DFT results

formula & case & functional & remark & average change in magnesium 2p binding energy from its perfect-crystal value for 4 atoms 1.8 Å from the defect center (initial-state approximation) [eV] \\
\hline
periclase (magnesium oxide) & O$_{\mathrm{i}}$ center, in the q = -2 charge state & DFT-r2SCAN & such values missed their lab check, which had only other elements; the frozen core may make Mg's shifts 10 to 20% too large & -1.56 \\